anatase titanium dioxide [I41/amd, tetragonal], N_O-N_O pair, charge +1, spin 1/2, about Cs symmetry, nucleus: Ti with 4 O at 1.84 to 1.93 Å and 2 N at 1.90 to 2.23 Å, 2.23 Å from the atom with the most spin by DD-PBE0 on HSE06 geometries (remark: hardly checked against measurements for such a metal; this charge is never the stable one; the orbital term is left out, and may be large) → A_dip(⁴⁷Ti) (A∥ = A_iso + 2A_dip) 0.44 MHz